Q: What does r2SCAN give for the lithium neptunium titanium sulfide Li3Np3TiS8 (space group R-3m, #166)?
A: The E_form is -1.82 eV per atom.